DFT results

When a (10-14)-oriented surface of B2 Fe1 In1 O6 (#148) (O termination above O and FeInB2O2) is calculated with r²SCAN+U, the outward relaxation of surface O atoms relative to the slab center is -0.02 Å.

When a (111)-oriented surface of Ni1 Sc1 (#221) (a half layer of Ni termination above Sc) is calculated with r2SCAN, the outward relaxation of surface Ni atoms relative to the slab center is -0.49 Å.

We ran r2SCAN on a (110)-oriented surface of A15 Ti3Ir (#223) (a half layer of Ti termination above Ti and Ir) and found that its outward relaxation of surface Ti atoms relative to the slab center is -0.40 Å.

We ran r2SCAN on a (11-20)-oriented surface of Hf1 Nb3 O6 (#148) (O termination above O (out of NbO2), NbO (out of NbO2) and NbO) and found that its outward relaxation of surface O atoms relative to the slab center is -0.12 Å.

When the (131) surface of CaY5Se6 (C2/m) (ending in CaY5Se6 over CaY5Se6) is calculated with r2SCAN, the outward relaxation of surface Y atoms relative to the slab center is -0.22 Å and the outward relaxation of surface Ca atoms relative to the slab center is -0.04 Å.

When a (10-14)-oriented surface of Ni1 O8 Se2 Sr1 (#148) (O termination above O and O) is calculated with r²SCAN+U, the outward relaxation of surface O atoms relative to the slab center is -0.10 Å.

We ran r2SCAN on the (10-10) surface of BaSeF6 (R-3m) (ending in F over 2 F and BaSe) and found that its outward relaxation of surface F atoms relative to the slab center is -0.10 Å.

We ran r2SCAN on a (001)-oriented surface of Lu1 Nb1 O4 (#13) (O termination above O and LuNb) and found that its outward relaxation of surface O atoms relative to the slab center is -0.15 Å.

We ran r2SCAN on the (11-20) surface of wurtzite AlN (P63mc) (ending in AlN over AlN) and found that its outward relaxation of surface Al atoms relative to the slab center is -0.19 Å and its outward relaxation of surface N atoms relative to the slab center is -0.02 Å.

When a (0001)-oriented surface of Al4 Au1 Ca1 Ge2 (#166) (a half layer of Ca termination above Ge) is calculated with r2SCAN, the outward relaxation of surface Ca atoms relative to the slab center is -0.41 Å.

When the (100) surface of Hf3SiN (Cmcm) (ending in Hf3SiN over Hf3SiN) is calculated with r2SCAN, the outward relaxation of surface Hf atoms relative to the slab center is -0.09 Å, the outward relaxation of surface Si atoms relative to the slab center is 0.15 Å and the outward relaxation of surface N atoms relative to the slab center is -0.25 Å.

When the (0001) surface of BaAg2S2 (P-3m1) (ending in Ag over S) is calculated with r2SCAN, the outward relaxation of surface Ag atoms relative to the slab center is -0.31 Å.

When a (101)-oriented surface of Ba1 K1 O4 P1 (#62) (2 O termination above K) is calculated with r2SCAN, the outward relaxation of surface O atoms relative to the slab center is -0.17 Å.

When a (110)-oriented surface of O5 Si1 W1 (#15) (Si termination above 2 O) is calculated with r2SCAN, the outward relaxation of surface Si atoms relative to the slab center is -1.10 Å.

We ran r²SCAN+rVV10 on a (101)-oriented surface of Ba1 Hf1 Te3 (#62) (a half layer of Te termination above Ba) and found that its outward relaxation of surface Te atoms relative to the slab center is 0.08 Å.

We ran r2SCAN on the (110) surface of NdRh3Si2 (Imma) (ending in half a plane of Rh over Si) and found that its outward relaxation of surface Rh atoms relative to the slab center is -0.30 Å.

When a (001)-oriented surface of Ba2 Ca1 N4 W1 (#70) (Ba termination above Ca) is calculated with r2SCAN, the outward relaxation of surface Ba atoms relative to the slab center is -0.40 Å.

We ran r2SCAN on a (110)-oriented surface of Co3 Fe1 Ga2 (#123) (Co3 Fe1 Ga2 termination above Co3 Fe1 Ga2) and found that its outward relaxation of surface Fe atoms relative to the slab center is -0.07 Å, its outward relaxation of surface Co atoms relative to the slab center is -0.04 Å and its outward relaxation of surface Ga atoms relative to the slab center is 0.16 Å.

When the (100) surface of Nb3Cr3C (Fd-3m) (ending in half a plane of Cr2C2 over 2 Cr) is calculated with r2SCAN, the outward relaxation of surface Cr atoms relative to the slab center is -0.39 Å and the outward relaxation of surface C atoms relative to the slab center is -0.20 Å.

We ran r2SCAN on a (110)-oriented surface of Hf1 N4 Ti3 (#221) (a half layer of Ti2N2 termination above HfTiN2) and found that its outward relaxation of surface Ti atoms relative to the slab center is -0.30 Å and its outward relaxation of surface N atoms relative to the slab center is -0.08 Å.

When the (001) surface of SmIrSb (Pnma) (ending in IrSb over Sm) is calculated with r2SCAN, the outward relaxation of surface Ir atoms relative to the slab center is -0.40 Å and the outward relaxation of surface Sb atoms relative to the slab center is 0.09 Å.

We ran r²SCAN+U on a (010)-oriented surface of monoclinic Li3TiF6 (3 Li termination above Li6F12) and found that its outward relaxation of surface Li atoms relative to the slab center is -0.46 Å.

We ran r2SCAN on a (001)-oriented surface of Mo6 Nb1 Ta2 W3 (#71) (TaWMo2 termination above NbWMo2) and found that its outward relaxation of surface Ta atoms relative to the slab center is -0.04 Å, its outward relaxation of surface Mo atoms relative to the slab center is -0.05 Å and its outward relaxation of surface W atoms relative to the slab center is -0.16 Å.

When a (102)-oriented surface of Hf2 Mn1 Zn1 (#123) (Hf termination above MnZn) is calculated with r2SCAN, the outward relaxation of surface Hf atoms relative to the slab center is 0.12 Å.